Computed values

Task: estimate the a learned potential, on a structure that it relaxed and DFT didn't result for Ti6AlSn in P21/m (partner: Zn(0001), face: (0 1 0)).
Answer: interfacial work of adhesion to (0001)-oriented zinc, with both relaxation and energies from an ML potential rather than DFT 2.28 J/m², wetting ratio with Zn(0001) from a machine-learned potential (structure relaxed with that potential, not with DFT) 1.896 and interface energy with Zn(0001) from a machine-learned potential (structure relaxed with that potential, not DFT) 0.38 J/m²

Task: estimate the a learned potential, on a structure that it relaxed and DFT didn't result for zinc-blende Sn0.5Ge0.5 (partner: Zn(0001), face: (1 1 1)).
Answer: interfacial work of adhesion to (0001)-oriented zinc, with both relaxation and energies from an ML potential rather than DFT 1.29 J/m² and wetting ratio with Zn(0001) from a machine-learned potential (structure relaxed with that potential, not with DFT) 1.071